DFT results

Formula; Symmetry; Method; Remark; Result
tetragonal Cu2ZnSnS4(001) covered by rhombohedral RbLaO2(10-14); -; r²SCAN+rVV10; -; "work of separation (WoS) 1.17 J m⁻²; shortest film–substrate distance 1.95 Å"
trigonal Te(10-10) covered by orthorhombic IrSi(101); -; r²SCAN+rVV10; this method failed a lab check: work of separation; work of separation (WoS) 1.17 J m⁻²
trigonal HfSe2(0001) covered by tetragonal NbBO4(100); -; r²SCAN+rVV10; -; "work of separation (WoS) 0.316 J m⁻²; shortest film–substrate distance 3.10 Å; interface dipole barrier 0.0480 eV"
Mg deposited on ZnS(001); -; DFT (r2SCAN); -; interface energy E_int -1.87 J m⁻²
cubic PbS(100) contacted by cubic GdSb(100); -; r²SCAN+rVV10 with HSE06 band edges; "this method failed a lab check: a barrier's change between two metals on one substrate; 4f levels left out"; Schottky barrier to the valence band 0.900 eV
cubic LuRh2(100) covered by tetragonal In(001); -; r²SCAN+rVV10; -; "work of separation (WoS) 2.96 J m⁻²; shortest film–substrate distance 2.55 Å; ΔΦ (In relative to LuRh2) 0.0668 eV"
orthorhombic Sb2S3(101) covered by orthorhombic Bi2Al4O9(001), coincidence cell 2; -; r²SCAN+rVV10; -; "work of separation (WoS) 0.189 J m⁻²; shortest film–substrate distance 3.05 Å; interface dipole barrier 0.0227 eV"
orthorhombic GeSe(001) covered by cubic Al(110), coincidence cell 3; -; r²SCAN+rVV10; this method failed a lab check: work of separation; work of separation (WoS) 0.850 J m⁻²
BaMgO2; P3121; DFT (r2SCAN); -; "density 4.74 g cm⁻³; E_compound − E_competing phases 55 meV/atom; cohesive energy (E_coh) 5.17 eV/atom"
cubic NbN(100) covered by orthorhombic TiSi(210); -; r²SCAN+rVV10; -; "work of separation (WoS) 1.86 J m⁻²; shortest film–substrate distance 1.92 Å; ΔΦ (TiSi relative to NbN) 1.24 eV"
orthorhombic Al4CO4(010) covered by cubic Au(100), coincidence cell 3; -; r²SCAN+rVV10; -; "shortest film–substrate distance 2.27 Å; interface dipole barrier -0.591 eV"
Ti(0001) contact to ZrSe3 monolayer; -; r²SCAN+rVV10; the sheet didn't stay whole; "unrelaxed work of adhesion 5.08 J m⁻²; monolayer–substrate separation 1.92 Å; contact work function 4.59 eV; sheet-induced vacuum level shift 0.744 eV"
cubic PtAs2(100) covered by hexagonal Re(10-10); -; r²SCAN+rVV10; this method failed a lab check: work of separation; work of separation (WoS) 3.22 J m⁻²
Os deposited on GaAs(110); -; r²SCAN with HSE06 band edges; "this method failed a lab check: a barrier's change between two contacts on one III–V crystal; this method failed a lab check: a barrier's change between two nitrides or other such compounds on Si or Ge"; "Schottky barrier to the conduction band 0.514 eV; Schottky barrier to the valence band 0.712 eV"
cubic NaCl(100) covered by cubic KMgH3(100); -; r²SCAN+rVV10; -; shortest film–substrate distance 2.46 Å
Sr3Mn on an amorphous HfO2 substrate; -; r²SCAN with HSE06 band edges; "a learned potential made the glass; doubtful"; Schottky barrier to the valence band 4.60 eV